Computed values

## tetragonal Ca₂IrH₄ (I4/mmm)
phonons alone in r2SCAN, at 300 K results
electron λ_mfp (300 K, r2SCAN): 8.1 nm

## TlZn2(BO3)Br2 (R3)
DFT (r2SCAN) results
density: 4.38 g/cm³
formation energy with respect to competing phases: 4 meV atom⁻¹
cohesive energy (E_coh): 4.17 eV atom⁻¹

## hexagonal Al(IO₃)₃ (P6₃)
DFT (r2SCAN) results
density: 4.95 g/cm³
formation energy with respect to competing phases: -49 meV atom⁻¹
cohesive energy (E_coh): 3.40 eV atom⁻¹

## monoclinic AsSI (P2₁/c)
HSE06+D3 results
computed direct gap E_g^dir: 2.69 eV
density: 4.81 g/cm³
formation energy with respect to competing phases: -22 meV atom⁻¹

## MgInSbTe (P3m1)
r2SCAN+rVV10 results
net magnetization: 0.00 μ_B/atom

## monoclinic ordered AlI₀.₅Br₀.₅ (Cm)
r2SCAN+rVV10 results
average volume per atom: 35.6 Å3/atom

## rhombohedral BaPbSb (R3̄m)
r2SCAN+rVV10 results
E_f: -0.56 eV atom⁻¹

## tetragonal CsRb₂VO₄ (I4̄2m)
DFT (r2SCAN) results
E_f: -2.31 eV atom⁻¹